## ZrVRu2 (P4/mmm)
r2SCAN+SOC results
formation energy per atom: -0.41 eV per atom

## MgCd2WO6 (R3, rhombohedral)
GGA-PBEsol results
formation energy per atom: -1.89 eV per atom

## Ag3InGa2S6 (C2/m, monoclinic)
rVV10 results
remark: doubtful: it includes the strain energy of another functional's geometry
formation energy per atom: -0.44 eV per atom

## Nb4ZnGeC2 (P-6m2, hexagonal)
GGA-PBEsol results
formation energy per atom: -0.52 eV per atom

## AgPdCuSn (I-4m2, tetragonal)
MACE-MPA-0 (machine-learned potential) results
formation energy per atom: -0.17 eV per atom

## CsAg2YCl6 (R-3)
SevenNet-l3i5 (machine-learned potential) results
formation energy per atom: -1.57 eV per atom

## GaAlAsSb (P3m1, trigonal)
PET-OMAD-S (machine-learned potential) results
formation energy per atom: -0.22 eV per atom

## Au5Cd (P-62m, hexagonal)
r2SCAN+SOC results
formation energy per atom: -0.10 eV per atom